{"compound": "trigonal IrAlPbO6", "space_group": "P-31c", "method": "r²SCAN", "resistivity times mean free path along worst axis [×10⁻¹⁶ Ω m²]": 759}
{"compound": "monoclinic Ga2Ni4Y3", "space_group": "C2/m", "method": "r²SCAN", "resistivity times mean free path along worst axis [×10⁻¹⁶ Ω m²]": 28.4}